Calculated properties

At the SevenNet-0 (machine-learned potential) level, neutral Bi$_{\mathrm{Te}}$ (site 1 of 2) in BiY$_{4}$Te$_{3}$ [No. 139] (40-atom supercell, elemental reference states) shows an E$_{f}$ of 0.87 eV. According to DFT (PBEsol), a neutral Pd vacancy (12-fold site) in CaPd3Ge2 [P63/mmc] (36-atom cell, from the pure elements) has an E$_{f}$ of 1.51 eV. According to r2SCAN meta-GGA, a neutral S vacancy (site 3 of 3) in Pb3Cd2S5 [C2/m] (30-atom cell, from the pure elements) has an E$_{f}$ of 2.35 eV. At the DFT (PBEsol) level, neutral V$_{\mathrm{In}}$ (5-fold site) in a sheet of In$_{3}$BiTe$_{6}$ (40-atom supercell, elemental reference states) (remark: doubtful: the cells may differ in a second way, such as a distortion that only some of them made, so their differences needn't come from the stated change) shows an E$_{f}$ of 1.16 eV. According to HSE06 hybrid DFT, neutral antisite sulfur on the tellurium sublattice (STe) (site 1 of 2) in SSeTe2Zn4 [#160] (32-atom supercell, referenced to the pure elements) has an E$_{f}$ of -0.64 eV. According to r2SCAN meta-GGA, neutral Se$_{\mathrm{Pb}}$ (next to 4 Se and 2 Te) in Pb$_{4}$Se$_{3}$Te [No. 65] (32-atom supercell, elemental reference states) has an E$_{f}$ of 2.17 eV. According to r²SCAN+D3(BJ), neutral H$_{\mathrm{i}}$ in iodine [No. 13] (32-atom supercell, elemental reference states) (remark: doubtful: it includes the strain energy of another functional's geometry) has an E$_{f}$ of 0.79 eV. At the rVV10 level, neutral Ga$_{\mathrm{In}}$ (site 1 of 2) in Ga$_{6}$In$_{2}$Se$_{7}$S [No. 156] (48-atom supercell, elemental reference states) shows an E$_{f}$ of -0.32 eV. According to r²SCAN+D3(BJ), neutral S$_{\mathrm{Sb}}$ in antimony sulfobromide [No. 62] (24-atom supercell, elemental reference states) has an E$_{f}$ of 2.17 eV. At the rev-vdW-DF2 level, neutral Se$_{\mathrm{S}}$ in TiHfS$_{2}$Se$_{2}$ [No. 10] (24-atom supercell, elemental reference states) shows an E$_{f}$ of 0.49 eV. At the SevenNet-0 (machine-learned potential) level, a neutral Na vacancy in Na2ThF6 [P-31m] (27-atom cell, from the pure elements) shows an E$_{f}$ of 5.02 eV. According to HSE06 hybrid DFT, neutral Li$_{\mathrm{Sc}}$ in Ti$_{2}$ScLiO$_{6}$ [No. 146] (40-atom supercell, elemental reference states) (remark: doubtful: it includes the strain energy of another functional's geometry) has an E$_{f}$ of 9.22 eV. At the r2SCAN meta-GGA level, neutral V$_{\mathrm{Ga}}$ (site 3 of 3) in AlGa$_{5}$P$_{2}$Sb$_{4}$ [No. 1] (24-atom supercell, elemental reference states) (remark: doubtful) shows an E$_{f}$ of 2.72 eV. At the rVV10 level, neutral Vac$_{\mathrm{Hf}}$ (site 1 of 2) in VZrHf$_{2}$Se$_{8}$ [No. 10] (24-atom supercell, elemental reference states) shows an E$_{f}$ of 5.59 eV. According to DFT-LDA, neutral Sn$_{\mathrm{Ca}}$ (next to 12 Au and 4 Sn) in Sn$_{3}$Au$_{8}$Ca$_{3}$ [No. 2] (28-atom supercell, elemental reference states) (remark: doubtful: it includes the strain energy of another functional's geometry) has an E$_{f}$ of 2.49 eV. At the r2SCAN meta-GGA level, neutral Ir$_{\mathrm{Ag}}$ in AgIrBa$_{2}$C [No. 123] (30-atom supercell, elemental reference states) shows an E$_{f}$ of 1.11 eV. At the PET-MAD-S 1.6 (machine-learned potential) level, neutral C$_{\mathrm{i}}$ in NiCoSi$_{4}$ [No. 59] (24-atom supercell, elemental reference states) shows an E$_{f}$ of 4.23 eV. According to PET-OMAD-S (machine-learned potential), a neutral Sc-on-Cu antisite in ScCu4Al [F-43m] (24-atom cell, from the pure elements) has an E$_{f}$ of 1.11 eV. According to r²SCAN+D3(BJ)-ATM, neutral V$_{\mathrm{Te}}$ (site 2 of 2) in Pt$_{5}$S$_{5}$Se$_{3}$Te$_{2}$ [No. 156] (45-atom supercell, elemental reference states) has an E$_{f}$ of 1.46 eV. At the r2SCAN meta-GGA level, neutral Ge$_{\mathrm{Al}}$ (next to 6 Al and 8 Co) in Al$_{3}$Co$_{4}$Ge [No. 47] (32-atom supercell, elemental reference states) shows an E$_{f}$ of 0.94 eV. According to DFT-LDA, a neutral Ga-on-As antisite (site 1 of 4) in Ga6AlAs4Sb3 [Cm] (42-atom cell, from the pure elements) (remark: doubtful: it includes the strain energy of another functional's geometry) has an E$_{f}$ of 1.60 eV. According to r²SCAN+D3(BJ)-ATM, neutral H$_{\mathrm{i}}$ in Ga$_{3}$PdSc$_{2}$ [No. 194] (36-atom supercell, elemental reference states) (remark: doubtful: it includes the strain energy of another functional's geometry) has an E$_{f}$ of 0.30 eV. According to r2SCAN meta-GGA, neutral V$_{\mathrm{Si}}$ (site 3 of 3) in Ge$_{2}$Si$_{3}$ [No. 119] (30-site supercell, μ_Ge at the Ge-rich limit) has an E$_{f}$ of 3.49 eV. According to HSE06 hybrid DFT, neutral V$_{\mathrm{Pt}}$ (site 1 of 4) in BiSn$_{2}$Pt$_{9}$ [No. 123] (24-atom supercell, elemental reference states) (remark: doubtful: it includes the strain energy of another functional's geometry) has an E$_{f}$ of 0.63 eV.